Calculated properties

DFT (LDA) predicts that ordered Cd0.5Zn0.5WO4 [P2] has a computed band gap Eg of 2.82 eV.
LDA (VWN) predicts that Sn2PbSi [Pmm2] (+0.75% biaxial strain in the (001) plane) (remark: doubtful) has a density of states within about 0.2 eV of the Fermi energy of 0.151 states/eV per atom.
r²SCAN+rVV10 predicts that MoVS2Se2 [P3m1] has a magnetic moment per atom of 0.16 Bohr magnetons per atom.
DFT-PBEsol predicts that Sr2NbInO6 [Fm-3m] (at 4.5 GPa) has a computed lowest direct bandgap of 3.729 eV.